Simulation summary

Formula & Symmetry & Case & Method & Remark & Result \\
\hline
β-germanium tetrabromide & - & +4.5% biaxial strain in the (001) plane & r2SCAN+D3(BJ) & - & total energy per atom referenced to zero strain 4.597 meV per atom; average in-plane stress (tensile positive) 0.457 GPa \\
ordered Cu$_2$Sb$_{0.5}$As$_{0.5}$ & P4mm & -2% uniaxial strain along [100] & PET-OMAD-S (machine-learned potential) & - & total energy per atom referenced to zero strain 1.873 meV per atom; σ (uniaxial, tension positive) -1.958 GPa \\
GeNiPdSi & Pm & +4.5% biaxial strain in the (001) plane, other dimensions held & SevenNet-0 (machine-learned potential) & doubtful: it relaxed to a cell whose proportions differ from the given one's by over 8% & total energy per atom referenced to zero strain 42.39 meV per atom; average in-plane stress (tensile positive) 6.454 GPa \\
ordered Si$_{0.5}$Sn$_{0.5}$ & P3m1 & +3% biaxial strain in the (0001) plane & GFN1-xTB (tight binding) & - & total energy per atom referenced to zero strain 10.44 meV per atom; average in-plane stress (tensile positive) 2.136 GPa \\
Ni & Fm-3m & -1.5% uniaxial strain along [110] & EAM (force field) & - & total energy per atom referenced to zero strain 1.795 meV per atom; σ (uniaxial, tension positive) -3.651 GPa \\
lithium orthoantimonate & I4/mmm & +0.8% biaxial strain in the (001) plane & PET-OMAD-S (machine-learned potential) & - & total energy per atom referenced to zero strain 1.174 meV per atom; average in-plane stress (tensile positive) 2.502 GPa \\
C$_3$Si$_2$ & R3m & -3% biaxial strain in the (11-20) plane & MEAM (force field) & - & total energy per atom referenced to zero strain 18.38 meV per atom; average in-plane stress (tensile positive) -14.73 GPa \\
ScZnAlO4 & R3m & -1% biaxial strain in the (0001) plane & rigid-ion Morse (force field) & - & total energy per atom referenced to zero strain 2.040 meV per atom; average in-plane stress (tensile positive) -3.147 GPa \\
MgCd4Se2Te3 & I-4m2 & +1.5% uniaxial strain along [110], other dimensions held & PET-OMAD-S (machine-learned potential) & - & total energy per atom referenced to zero strain 1.241 meV per atom; σ (uniaxial, tension positive) 0.834 GPa \\
ZrTaC2 & P4/mmm & +2.25% shear strain between [001] and [110] & PET-OMAD-S (machine-learned potential) & - & total energy per atom referenced to zero strain 2.282 meV per atom; shearing stress 2.868 GPa \\
Co$_3$Fe$_5$ & Im$\bar{3}$m & +3% biaxial strain in the (111) plane & EAM (force field) & - & total energy per atom referenced to zero strain 23.69 meV per atom; average in-plane stress (tensile positive) 10.49 GPa \\
ordered W$_{0.25}$Mo$_{0.75}$N & P$\bar{6}$m2 & +3% uniaxial strain along [1-100], other dimensions held & SevenNet-0 (machine-learned potential) & - & total energy per atom referenced to zero strain 13.09 meV per atom; σ (uniaxial, tension positive) 13.25 GPa \\
BGaIn$_2$P$_4$ & Pm & +4.5% shear strain between [010] and [001] & PET-OMat-S+D3(BJ) (machine-learned potential) & - & total energy per atom referenced to zero strain 3.981 meV per atom; shearing stress 1.408 GPa \\
SnGe4SeTe4 & R3m & -0.75% uniaxial strain along [0001] & DFT-PBEsol & - & total energy per atom referenced to zero strain 0.229 meV per atom; σ (uniaxial, tension positive) -0.333 GPa \\
ordered SnS$_{1.75}$Se$_{0.25}$ & P3m1 & +2.4% biaxial strain in the (0001) plane & r2SCAN+D3(BJ) & doubtful: it includes the strain energy of another functional's geometry & total energy per atom referenced to zero strain 15.43 meV per atom \\
A-type lanthanum oxide & - & +2% uniaxial strain along [1-100], other dimensions held & DFT-PBE & - & total energy per atom referenced to zero strain 3.918 meV per atom; σ (uniaxial, tension positive) 3.711 GPa \\